Calculated properties

| Formula | Space group | measured | Method | Result |
|---|---|---|---|---|
| cementite-type Fe$_{3}$B | - | Fe3B (tetragonal, I-4): density 7.3 g/cm³ | r²SCAN | ρ 7.45 g/cm³; E$_{compound}$ − E$_{competing}$ phases 21 meV per atom; atomisation energy per atom 5.21 eV per atom; density of states at the Fermi energy 0.43 per eV per atom |
| tetragonal NaPd$_{3}$H$_{2}$ | P4/mmm | - | r²SCAN | ρ 8.44 g/cm³; E$_{compound}$ − E$_{competing}$ phases 47 meV per atom; atomisation energy per atom 3.17 eV per atom; density of states at the Fermi energy 0.26 per eV per atom |
| monoclinic Mg$_{5}$P$_{8}$ | C2/m | - | r²SCAN | ρ 2.57 g/cm³; E$_{compound}$ − E$_{competing}$ phases 77 meV per atom; atomisation energy per atom 3.26 eV per atom |
| MgW2O6 | Pmn21 | - | r2SCAN+U | ρ 7.78 g/cm³; E$_{compound}$ − E$_{competing}$ phases 133 meV per atom |
| orthorhombic SrCa(CO$_{3}$)$_{2}$ | Pmc2$_{1}$ | - | r²SCAN | ρ 3.34 g/cm³; E$_{compound}$ − E$_{competing}$ phases 3 meV per atom; atomisation energy per atom 6.06 eV per atom |
| antiperovskite Ba$_{3}$SnO | Pm$\bar{3}$m | - | r2SCAN+rVV10 | ρ 5.65 g/cm³; E$_{compound}$ − E$_{competing}$ phases -69 meV per atom; atomisation energy per atom 4.27 eV per atom; density of states at the Fermi energy 0.02 per eV per atom |
| Li2BeI4 | I-4 | - | r2SCAN+rVV10 | ρ 3.97 g/cm³; E$_{compound}$ − E$_{competing}$ phases 14 meV per atom; atomisation energy per atom 2.89 eV per atom |
| orthorhombic NiAl$_{2}$O$_{4}$ | Imma | NiAl2O4 (spinel, Fd-3m): density 4.5 g/cm³ (X-ray density) | r2SCAN+U | ρ 4.43 g/cm³; E$_{compound}$ − E$_{competing}$ phases 61 meV per atom |
| rhombohedral Ge$_{3}$Te$_{2}$I$_{2}$ | R$\bar{3}$m | - | r2SCAN+rVV10 | ρ 5.71 g/cm³; atomisation energy per atom 3.00 eV per atom |
| cubic Sc$_{12}$Co$_{6}$Sb | Im$\bar{3}$ | - | r²SCAN | ρ 4.65 g/cm³; E$_{compound}$ − E$_{competing}$ phases 42 meV per atom; atomisation energy per atom 4.46 eV per atom; density of states at the Fermi energy 0.50 per eV per atom |
| monoclinic CsPO$_{3}$ | P2$_{1}$/c | - | r²SCAN | ρ 3.77 g/cm³; E$_{compound}$ − E$_{competing}$ phases -74 meV per atom; atomisation energy per atom 4.97 eV per atom |
| half-Heusler LiMgSb | - | - | r2SCAN+rVV10 | ρ 3.55 g/cm³; E$_{compound}$ − E$_{competing}$ phases 213 meV per atom; atomisation energy per atom 2.55 eV per atom |